First-principles data

amorphous InGaZnO4 (cooled at 270 K/ps), O atom (of a hydroxyl; neighbours Zn at 1.86 Å (which has 3 O), Zn at 1.96 Å (5 O); H at 0.983 Å; 0.98 Å from the defect) at interstitial H (charge +1; as a hydroxyl; nearest metals Zn at 2.3 Å, Zn at 2.4 Å, Ga at 2.5 Å, Ga at 2.8 Å and In at 3.2 Å), 1 eV broadening, energy scale calibrated to ZnO's measured peak / r2SCAN with a full core hole (remark: not checked against measurements; a learned potential made the glass) / O K-edge absorption cross section at the 1st of 3 peaks: 1.41 Mb / absolute height of the 2nd of 3 peaks in the oxygen K-edge absorption spectrum: 0.92 Mb / peak absorption cross section σ$_{peak}$ at the oxygen K edge (3rd peak out of 3): 0.43 Mb